According to r²SCAN, SrSbO3 [C2/m] has a formation energy per atom of -2.26 eV atom⁻¹.
According to GGA-PBEsol, monoclinic Hg3SeTe2 [C2] has a formation energy per atom of -0.15 eV atom⁻¹.
At the PET-OMat-S (machine-learned potential) level, monoclinic Ti2NbMoC3 [Cm] shows a formation energy per atom of -0.65 eV atom⁻¹.
At the OFR2 level, rhombohedral Co4ZnSi3 [R3] (remark: doubtful: it includes the strain energy of another functional's geometry) shows a formation energy per atom of -0.42 eV atom⁻¹.
According to DFT-LDA, monoclinic SbAs3Te6 [P21/m] (remark: doubtful: it includes the strain energy of another functional's geometry) has a formation energy per atom of 0.04 eV atom⁻¹.
At the PET-OMat-S (machine-learned potential) level, trigonal Ga2Al4N5P [P3m1] shows a formation energy per atom of -0.89 eV atom⁻¹.
According to HSE, Pb5ZnSe6 [C2/m] has a formation energy per atom of -0.57 eV atom⁻¹.
At the PET-OMat-S (machine-learned potential) level, Ru3Ni2Si5 [R-3m] shows a formation energy per atom of -0.37 eV atom⁻¹.
According to rVV10, triclinic C12H8Br2AgN4 [P-1] (remark: doubtful: the cells may be in different spin or electronic states, so their differences needn't come from the stated change) has a formation energy per atom of -0.03 eV atom⁻¹.
At the GGA-PBEsol level, trigonal YGeTaO6 [P312] shows a formation energy per atom of -2.78 eV atom⁻¹.
According to r²SCAN, trigonal ZrTaSiSn [P3m1] has a formation energy per atom of -0.33 eV atom⁻¹.
At the r²SCAN level, orthorhombic LuAl2GaN4 [Cmmm] shows a formation energy per atom of -1.11 eV atom⁻¹.
At the MACE-MPA-0 (machine-learned potential) level, orthorhombic ordered Sn0.25Ge0.5Si0.25O2 [Cmmm] shows a formation energy per atom of -1.99 eV atom⁻¹.
According to SevenNet-l3i5 (machine-learned potential), CoCN2 [P63/mmc] has a formation energy per atom of 0.28 eV atom⁻¹.
According to r²SCAN, monoclinic Y6CSb2S3 [C2/m] has a formation energy per atom of -1.68 eV atom⁻¹.
According to SevenNet-l3i5+D3(BJ) (machine-learned potential), rhombohedral UO2Cl2 [R-3m] has a formation energy per atom of -2.32 eV atom⁻¹. Experiment gives UO2Cl2 (Pnma) a formation enthalpy of -1255 kJ/mol (298 K).
According to DFT-LDA, HfNb4Se7Te3 [P3m1] (remark: doubtful: it includes the strain energy of another functional's geometry) has a formation energy per atom of -0.80 eV atom⁻¹.
At the LAK level, tetragonal Ag2BiGaS4 [I-42m] (remark: doubtful: it includes the strain energy of another functional's geometry) shows a formation energy per atom of -0.49 eV atom⁻¹.
At the vdW-DF3-opt2 level, tetragonal PtAu4Li4 [I4/mmm] (remark: doubtful: it includes the strain energy of another functional's geometry) shows a formation energy per atom of -0.50 eV atom⁻¹.
According to r²SCAN, Cu2MnGeS4 [I-42m] has a formation energy per atom of -0.61 eV atom⁻¹.
At the PET-OMat-S (machine-learned potential) level, monoclinic Ca2CoPt3 [C2/m] shows a formation energy per atom of -0.73 eV atom⁻¹.
At the MACE-MPA-0 (machine-learned potential) level, cubic MoAg [Pm-3m] shows a formation energy per atom of 0.96 eV atom⁻¹.
According to SG4, tetragonal MgPb4SSe4 [I4/m] has a formation energy per atom of -0.63 eV atom⁻¹.
At the SCAN level, orthorhombic KCaNb2O6 [Cmmm] (remark: doubtful: it includes the strain energy of another functional's geometry) shows a formation energy per atom of -2.88 eV atom⁻¹.